Simulation summary

- substitutional C on an O site near the amorphous SiO2/amorphous InGaZnO4 interface, within non-crystalline InGaZnO4, 6.4 Å from interface no. 2: HSE06 (remark: one site in one model; shallow levels aren't counted; includes a wider rearrangement of the stack; its depth differs with its charge) equilibrium charge state for E_F = E_VBM of a-InGaZnO4 6 e, q at E_F = E_CBM of amorphous InGaZnO4 4 e